Calculated properties

barium rhodium germanide BaRh6Ge4 (P-6m2, No. 187) | DFT (r2SCAN) | atomic volume 16 Å3/atom